First-principles data

Calculations on gaseous MoCl(PMe3)2⁺ (quintet, cation of: chlorobis(trimethylphosphine)molybdenum) with ωB97X-D3(BJ) yield a lowest Hirshfeld spin population on one trimethylphosphine ligand of 0.18 and a highest Hirshfeld spin population on one trimethylphosphine ligand of 0.19.
Calculations on gaseous MoCl(PMe3)2⁻ (triplet, anion of: chlorobis(trimethylphosphine)molybdenum) with ωB97X-D3(BJ) yield a lowest Hirshfeld spin population on one trimethylphosphine ligand of 0.01 and a highest Hirshfeld spin population on one trimethylphosphine ligand of 0.22.